r2SCAN gives NaSrCd2GeBi (space group P21/m, #11) a mass density of 6.24 g/cm^3, an energy relative to the most stable decomposition products of 45 meV atom⁻¹, a cohesive energy (E_coh) of 2.31 eV per atom and a total DOS at the Fermi energy of 0.01 per eV per atom.

When HfO2 (monoclinic, P21/c) is measured, the cohesive energy is 7.6959 eV per atom (0 K). When HfO2 (tetragonal, P42/nmc) is measured, the density is 10 g/cm³ (high-temperature form). r2SCAN predicts that hafnium oxide (HfO2) (space group C2/m, #12) has a mass density of 8.04 g/cm^3 and a cohesive energy (E_coh) of 7.73 eV per atom.

r²SCAN+rVV10 predicts that Cd4O(OH)3Cl3 (space group C2/m, #12) has a mass density of 4.64 g/cm^3, an energy relative to the most stable decomposition products of 57 meV atom⁻¹ and a cohesive energy (E_coh) of 3.25 eV per atom.

r2SCAN predicts that YTh3Cr8Al6C6 (space group Cm) has a mass density of 6.75 g/cm^3, an energy relative to the most stable decomposition products of 27 meV atom⁻¹, a cohesive energy (E_coh) of 5.17 eV per atom and a total DOS at the Fermi energy of 0.25 per eV per atom.

r2SCAN predicts that Sr2Al2O5 (space group P-3m1, #164) has a mass density of 4.26 g/cm^3, an energy relative to the most stable decomposition products of 279 meV atom⁻¹ and a cohesive energy (E_coh) of 5.76 eV per atom.

r2SCAN gives Na3MoN3 (space group Cmc21, #36) a mass density of 3.22 g/cm^3, an energy relative to the most stable decomposition products of -52 meV atom⁻¹ and a cohesive energy (E_coh) of 3.86 eV per atom.

r2SCAN predicts that MgMn4Ge3 (space group Pnma, #62) has a mass density of 5.99 g/cm^3, an energy relative to the most stable decomposition products of 83 meV atom⁻¹, a cohesive energy (E_coh) of 3.43 eV per atom and a total DOS at the Fermi energy of 0.51 per eV per atom.

r2SCAN predicts that Pd3AgH4 (space group Fm-3m, #225) has a mass density of 9.09 g/cm^3, an energy relative to the most stable decomposition products of 36 meV atom⁻¹, a cohesive energy (E_coh) of 3.12 eV per atom and a total DOS at the Fermi energy of 0.25 per eV per atom.

HSE06 gives K18VAs5S24 (space group P-4, #81) a mass density of 2.27 g/cm^3 and an energy relative to the most stable decomposition products of 15 meV atom⁻¹.

r2SCAN gives Mo11P (space group P-3m1, #164) a mass density of 9.87 g/cm^3, a cohesive energy (E_coh) of 5.45 eV per atom and a total DOS at the Fermi energy of 0.57 per eV per atom.

r2SCAN gives ZrTa2Zn (space group P4/mmm) a mass density of 11.82 g/cm^3, an energy relative to the most stable decomposition products of 125 meV atom⁻¹, a cohesive energy (E_coh) of 5.81 eV per atom and a total DOS at the Fermi energy of 0.90 per eV per atom.

r²SCAN+rVV10 gives RbLiHfTeO6 (space group R3) a mass density of 6.49 g/cm^3, an energy relative to the most stable decomposition products of 103 meV atom⁻¹ and a cohesive energy (E_coh) of 5.11 eV per atom.

r2SCAN gives Fe4Os3Ir9 (space group Pm-3n, #223) a mass density of 19.11 g/cm^3, an energy relative to the most stable decomposition products of 117 meV atom⁻¹, a cohesive energy (E_coh) of 6.69 eV per atom and a total DOS at the Fermi energy of 0.92 per eV per atom.

r²SCAN+rVV10 gives GaReI6 (space group R3m, #160) a mass density of 4.87 g/cm^3, an energy relative to the most stable decomposition products of 58 meV atom⁻¹ and a cohesive energy (E_coh) of 2.72 eV per atom.

r²SCAN+rVV10 predicts that SnMoO5 (space group C2/c) has a mass density of 4.44 g/cm^3, an energy relative to the most stable decomposition products of 132 meV atom⁻¹ and a cohesive energy (E_coh) of 5.29 eV per atom.

r2SCAN gives Ca2Mg3CdNiS7 (space group R3m) a mass density of 3.44 g/cm^3 and a cohesive energy (E_coh) of 4.09 eV per atom.